We ran r²SCAN on monoclinic Nb₉Se (space group C2/m) and found that its net magnetic moment is 0.0 μB/atom.

When monoclinic Sr₂PdTeO₆ (space group P2₁/c) is calculated with r²SCAN, the net magnetic moment is 0.0 μB/atom.

When monoclinic Ba₅Pb₁₁F₃₂ (space group Pm) is calculated with PBE0, the net magnetic moment is 0.0 μB/atom.

When tetragonal ThCo₂Zn₂ (space group I4/mmm) is calculated with r²SCAN, the net magnetic moment is 0.0 μB/atom.

When tetragonal Rb₂Tl₂In (space group I4/mmm) is calculated with r²SCAN+rVV10, the net magnetic moment is 0.0 μB/atom.

When HgMnTe (space group P4/nmm) is calculated with r²SCAN, the net magnetic moment is 0.0 μB/atom.

When PuFe4P12 (space group Im-3) is calculated with r²SCAN, the net magnetic moment is 0.2 μB/atom.

When LuAlSi (space group Cmcm) is calculated with r²SCAN, the net magnetic moment is 0.0 μB/atom.

We ran r²SCAN on monoclinic Co₆Ga₂Se₇S₂ (space group Cm) and found that its net magnetic moment is 0.0 μB/atom.

When tetragonal Mn₄PtAu (space group P4/mmm) is calculated with r²SCAN, the net magnetic moment is 0.0 μB/atom.

When HgAl2PoTe3 (space group Cm) is calculated with r²SCAN+rVV10, the net magnetic moment is 0.0 μB/atom.

When BaAg2P4 (space group Fddd) is calculated with r²SCAN, the net magnetic moment is 0.0 μB/atom.

We ran r²SCAN on half-Heusler LiInSn (space group F-43m) and found that its net magnetic moment is 0.0 μB/atom.

We ran GGA-PBE on cubic Li₂ScGe (space group Fm-3m) and found that its net magnetic moment is 0.0 μB/atom.

When monoclinic Ca(OH)₂·2H₂O (space group Cm) is calculated with r²SCAN+rVV10, the net magnetic moment is 0.0 μB/atom.

When LaI3 (space group P-6) is calculated with r²SCAN, the net magnetic moment is 0.0 μB/atom.

We ran r²SCAN on trigonal Cu₂ZrS₃ (space group P-3m1) and found that its net magnetic moment is 0.0 μB/atom.

We ran r²SCAN on NaNi5O6 (space group C2/m) and found that its net magnetic moment is 0.1 μB/atom.

We ran r²SCAN+rVV10 on monoclinic RbKAuAs (space group P2₁/m) and found that its net magnetic moment is 0.0 μB/atom.

We ran r²SCAN+rVV10 on tetragonal MgGeAs₂ (space group I-42d) and found that its net magnetic moment is 0.0 μB/atom.

We ran GGA-PBE on Mn2CrO6 (space group P42/mnm) and found that its net magnetic moment is 0.2 μB/atom.

When tetragonal SrEuRu₄P₄ (space group P4/mmm) is calculated with r²SCAN, the net magnetic moment is 0.7 μB/atom.

We ran GGA-PBE on VO2 (space group Pca21) and found that its net magnetic moment is 0.3 μB/atom.

When tetragonal MnWO₄ (space group I4₁/a) is calculated with r²SCAN+U, the net magnetic moment is 0.0 μB/atom.

We ran r²SCAN on tetragonal SrRhSn (space group P4/nmm) and found that its net magnetic moment is 0.0 μB/atom.

When trigonal Hf₃Ti₂N₄Cl₂ (space group P-3m1) is calculated with GGA-PBE, the net magnetic moment is 0.0 μB/atom.

When PbScSnF7 (space group P4/nmm) is calculated with r²SCAN+rVV10, the net magnetic moment is 0.0 μB/atom.

When hexagonal CaNi₃B₂ (space group P6/mmm) is calculated with r²SCAN, the net magnetic moment is 0.0 μB/atom.

When monoclinic KAgFe₂Te₄ (space group P2) is calculated with r²SCAN, the net magnetic moment is 0.0 μB/atom.

When tetragonal CdHfO₃ (space group I4/mcm) is calculated with r²SCANh, the net magnetic moment is 0.0 μB/atom.

We ran r²SCAN+rVV10 on tetragonal CdFe₂S₄ (space group I-4) and found that its net magnetic moment is 0.0 μB/atom.

When K2MoO4 (space group C2/m) is calculated with GGA-PBE, the net magnetic moment is 0.0 μB/atom.